When SnGe4C in I-4m2 ((001) biaxial strain, ε = +0.75%) is calculated with DFT-r2SCAN, the total energy per atom referenced to zero strain is 0.890 meV per atom and the mean in-plane stress σ∥ (positive = tensile) is 1.008 GPa.
We ran DFT-PBEsol on RuAl2 in Fddd ((001) biaxial strain, ε = -2%) and found that its total energy per atom referenced to zero strain is 13.72 meV per atom and its mean in-plane stress σ∥ (positive = tensile) is -8.372 GPa.